Computed values

When the aqueous cleavage of the Si-N bond of Si(NH2)2F-NHSiH3 (a cluster model of silicon nitride) by water (helped by NH3) (3 further explicit waters, etchant at 1 mol/L, associative path) is calculated with LC-ωPBE-D3(BJ)/SMD//B3LYP-D4 (remark: this method missed its lab check; the change with temperature is unreliable; probably overstates the barrier, as another protonated group would leave first; another path, with a much lower barrier, may be taken instead; ωB97M-V's Si-N barriers are far below those from measured etch rates), the lg(k/s⁻¹) per bond from Eyring theory at 80 °C and c(etchant) = 1 mol/L is 3.8.
We ran ωB97M-V/SMD//B3LYP-D4 with 12 explicit outer waters on aqueous [Ni(NO3)3(H2O)3]⁻ (octahedral, triplet, ligand bound by 3 O; ligand, in any protonation state: nitrate) and found that its net intrinsic atomic orbital charge of the outer-sphere water molecules is -0.05 e.
When silicon substituting for aluminum in alpha-Al2O3 is calculated with DD-RSH-CAM (remark: the host's gap may be too wide; this method missed its lab check), the charge-state transition level (+/-) referenced to the VBM is 8.57 eV and the charge-state transition level (+/-) under the CBM is 1.41 eV.
When the gas-phase reaction AlMe3(NMe3) → AlMe3 + NMe3 is calculated with ωB97M(2)//PBE0-D3(BJ) (remark: this method missed its lab check), the bond dissociation enthalpy at 298 K is 116.8 kJ/mol.
When the gas-phase dissociative electron attachment e⁻ + α-terpinene → C9H13⁻ (SMILES C[CH]C1=CC=C(C)CC1) + CH3 (parent molecule: 1-isopropyl-4-methyl-1,3-cyclohexadiene) is calculated with ωB97M-V//ωB97X-D3(BJ) (remark: not checked against measurements), the reaction threshold energy from thermochemistry at 0 K is 2.22 eV.
When an isolated Mo adatom on a monolayer of Ag grown pseudomorphically on Mo(110) is calculated with r²SCAN+rVV10 (remark: not checked against measurements; the clean slab's structure differs between functionals; the added element's arrangement is assumed), the hopping barrier along the easiest diffusion direction is 0.190 eV.
When interstitial zirconium in monoclinic ZrO2 (q = +2) is calculated with r2SCAN (remark: such values missed their lab check, which had only other elements), the Zr 3d E_B(defective) − E_B(pristine) in the initial-state picture for an atom 0.0 Å from the defect centre is -1.13 eV, the Zr 3d E_B(defective) − E_B(pristine) in the initial-state picture for an atom 2.6 Å from the defect centre is -0.59 eV, the Zr 3d E_B(defective) − E_B(pristine) in the initial-state picture for an atom 2.8 Å from the defect centre is 0.08 eV, the Zr 3d E_B(defective) − E_B(pristine) in the initial-state picture for an atom 2.9 Å from the defect centre is 0.13 eV, the Zr 3d E_B(defective) − E_B(pristine) in the initial-state picture for an atom 3.0 Å from the defect centre is 0.19 eV and the Zr 3d E_B(defective) − E_B(pristine) in the initial-state picture for an atom 3.2 Å from the defect centre is 0.26 eV.
We ran transition-state theory on optB88-vdW//r²SCAN+rVV10 (no better than guessing on published processes) on the initial uptake of tricarbonyl(trimethylenemethane)ruthenium after the inhibitor bis(dimethylamino)dimethylsilane (100 Pa; a layer with a one-molecule gap in each cell wherever it stays, which leaves SiOCH with none) on TiN(111), with a full layer of O in the places of the next N, and H on one O in three versus methylated amorphous SiO2 (a model of SiOCH), with 2.8 Si-CH3 and 1.4 OH per nm² (precursor at 10 Pa) (remark: r2SCAN+rVV10 missed its lab check on sticking probabilities; first steps on ideal surfaces, not a film's selectivity; one patch of a glass that a learned potential made; the limits are for a further step that takes 1 s or no time; the slab may have a lower form; this approach missed its lab check on selectivity; uptake on SiOCH may be too low; uptake on oxidised TiN is rough) and found that its lower limit of log10 of the uptake rate on oxidized TiN over that on SiOCH at 250 °C is -3.7, its lower limit of log10 of the uptake rate on oxidized TiN over that on SiOCH at 350 °C is -4.9, its upper limit of log10 of the uptake rate on oxidised TiN over that on SiOCH at 250 °C is -2.1 and its upper limit of log10 of the uptake rate on oxidised TiN over that on SiOCH at 350 °C is 0.6.
When the reaction Ru(dmbd)(CO)3(g) → Ru(s) + 5 C(s) + 3/2 CO2(g) + 5/2 CH4(g) (dmbd: 2,3-dimethylbutadiene) is calculated with RPBE//rev-vdW-DF2 (remark: this method missed its lab check, putting depositions too far uphill), the electronic energy of reaction is -2.76 eV, the reaction free energy at 200 °C with each gas at 1 bar is -4.42 eV, the reaction free energy at 300 °C with each gas at 1 bar is -4.73 eV and the reaction free energy at 400 °C with each gas at 1 bar is -5.03 eV.
When *W(CH3)Cl4 + *H → *WCl4 + *CH4 on W(110) is calculated with harmonic transition-state theory on optB88-vdW//rev-vdW-DF2 (remark: the same calculation in rev-vdW-DF2 missed its lab check on barriers; the path may rise further; only an estimate, as no saddle converged), the log10 of the forward rate constant in s⁻¹ at 200 °C, per site at unit coverages is -1.6, the log10 of the forward rate constant in s⁻¹ at 300 °C, per site at unit coverages is 1.0, the log10 of the forward rate constant in s⁻¹ at 400 °C, per site at unit coverages is 2.9 and the log10 of the site-normalized backward rate constant in s⁻¹ at unit coverages, 300 °C is -0.2.
When a hydrogen interstitial defect in hafnon (HfSiO4) (total magnetic moment 1 μB for q = 0 and 0 μB for q = -1) is calculated with HSE06 (remark: one charge is never the lowest (negative U); one vibration describes it poorly; such barriers missed their lab check, and real ones can be far lower), the classical activation energy for electron capture at charge 0, from the CC diagram is 0.19 eV, the Marcus barrier for electron capture in charge state 0 is 0.28 eV, the classical hole trapping barrier from configuration-coordinate potential energy curves, defect charge -1 before capture is 0.56 eV and the activation barrier for capture of a hole at charge -1, Marcus model is 0.14 eV.
We ran HSE06 on a hydrogen interstitial defect neighboring strontium substituting for hafnium in monoclinic HfO2 (No. 14) (spin magnetic moments of 1 and 0 μB in charge states +2 and +1, respectively, metastable in charge state +1) and found that its generalised configuration coordinate offset ΔQ between the +2 and +1 charge states is 3.47 amu^½ Å and its maximum atomic displacement between charge states +2 and +1 is 0.19 angstrom.
When the gas-phase reaction AsH2(NiPr2) → AsH3 + iPrN=CMe2 is calculated with CCSD(T)//PBE0-D3(BJ) (remark: not checked against measurements), the one-step enthalpy of the transition state relative to the reactants at 298 K is 236.6 kJ/mol.
When one Hf atom on defect-free freestanding single-layer 1H-TaS2 is calculated with RPBE on rev-vdW-DF2 geometries (remark: not checked against measurements), the permeation barrier across the sheet, referenced to the landing site is 3.54 eV.
When cyclo[CH(SiH3)CHCHCHCH](ads) → C5H5(ads) + SiH3(ads) over Si-terminated TaSi2 (10-12) is calculated with harmonic transition-state theory on RPBE//rev-vdW-DF2 (remark: an adsorbed state has a lower form, perhaps behind a barrier), the log₁₀ of the forward rate constant k_f (s⁻¹) at 200 °C is 11.2, the log₁₀ of the forward rate constant k_f (s⁻¹) at 300 °C is 11.5 and the log₁₀ of the forward rate constant k_f (s⁻¹) at 400 °C is 11.7.
We ran r2SCAN on Si substituting for Al at a c-type threading screw dislocation (TSD) in AlN (No. 186) (b = [0001], line direction [0001], lowest-energy core found, one defect every 10.0 Å along the line) and found that its d_NN(Si) at the dislocation core, q = +1 is 1.7 angstrom, its q_Löwdin(Si) at the dislocation core, defect charge q = +1 is 1.46 e, its separation between the most favourable binding site and the centre of the dislocation core in charge state +1 is 2.7 angstrom and its excess Voronoi volume of its most stable site in the clean dislocation core, for charge state +1 is -10.1 %.